{"formula": "m-ZrO2 (001) slab in vacuum (P21/c, 6 cation layers)", "case": "each surface carrying 3 added H2O per 27 Å²", "xc": "r2SCAN+rVV10", "remark": "not checked against measurements", "effective coordination number in cation layer 1 (counted from the surface, mean of both faces)": 7.1, "effective coordination number in cation layer 2 (counted from the surface, mean of both faces)": 6.7, "effective coordination number in cation layer 3 (counted from the surface, mean of both faces)": 6.8}
{"formula": "isolated GeO2(110) slab of 2 cation planes built from the α-PbO2-like Pbcn phase", "case": "indices defined for lattice constants 4.3, 5.3, 4.8 Å, nothing adsorbed", "xc": "r2SCAN+rVV10", "remark": "not checked against measurements", "effective coordination number in cation layer 1 (counted from the surface, mean of both faces)": 5.3}
{"formula": "a free-standing (100) film of 6 cation layers cut from rutile (P42/mnm) SnO2", "case": "2×1 cell, with 1 × (3 O replaced by 2 N) on each face per 30 Å² cell", "xc": "r2SCAN+rVV10", "remark": "not checked against measurements", "effective coordination number in cation layer 1 (counted from the surface, mean of both faces)": 3.9, "effective coordination number in cation layer 2 (counted from the surface, mean of both faces)": 5.6, "effective coordination number in cation layer 3 (counted from the surface, mean of both faces)": 6.0}
{"formula": "isolated TiO2(110) slab of 4 cation planes built from the α-PbO2-like Pbcn phase", "case": "indexed with a = 4.5 Å, b = 5.5 Å, c = 4.9 Å, coverage of 3 H2O per 35 Å² on each surface", "xc": "r2SCAN+rVV10", "remark": "not checked against measurements; some molecules are loosely bound and turn easily; sensitive to the arrangement of H", "effective coordination number in cation layer 1 (counted from the face with the higher vacuum level)": 5.6, "effective coordination number in cation layer 2 (counted from the face with the higher vacuum level)": 5.6, "effective coordination number in cation layer 3 (counted from the face with the higher vacuum level)": 5.6, "effective coordination number in cation layer 4 (counted from the face with the higher vacuum level)": 5.5}